First-principles data

The (101̄2) surface plane of Rh₂SbTe in P6̄m2, hexagonal was studied in r2SCAN+rVV10, where its surface energy σ equals 1.1 J/m^2.
Within DFT (r2SCAN), the (110) surface plane of SrAl₃ in Cmcm, orthorhombic is found to have a surface energy σ of 0.8 J/m^2.
Within DFT (r2SCAN), the (021) surface of CaLaGe3 in Fddd (remark: perhaps lowered by a distortion) is found to have a surface energy σ of 0.7 J/m^2.
Within DFT (r2SCAN), the (100) surface of BaZr4N6 in P2/c is found to have a surface energy σ of 0.7 J/m^2.
The (101) surface of Tl2ThTe3 in Fddd was studied in r2SCAN+rVV10, where its surface energy σ equals 0.4 J/m^2.
The (110) surface plane of Ti₂TcFe in P4/mmm, tetragonal was studied in DFT (r2SCAN), where its surface energy σ equals 2.5 J/m^2.
The (11̄0) surface plane of TlAg₁₂Ga₅B₆O₂₄ in C2, monoclinic was studied in DFT (r2SCAN) (remark: may be polar), where its surface energy σ equals 0.7 J/m^2.
Within r2SCAN+D4, the (10-10) surface of SbTe2 in P-3m1 is found to have a surface energy σ of 0.2 J/m^2.
The (100) surface plane of Ba₆Hf₅TiO₁₈ in Amm2, orthorhombic was studied in DFT (r2SCAN), where its surface energy σ equals 1.2 J/m^2.
The (112̄) surface plane of Zn₂Ge₃O₈ in C2/c, monoclinic was studied in DFT (r2SCAN), where its surface energy σ equals 1.1 J/m^2.
The (111) surface plane of Nb₄Os₄SnSb₃ in P4̄3m, cubic was studied in DFT (r2SCAN), where its surface energy σ equals 1.9 J/m^2.
Within DFT (r2SCAN), the (112̄) surface plane of CoRuP₂ in P2₁, monoclinic (spin polarization neglected) is found to have a surface energy σ of 1.7 J/m^2.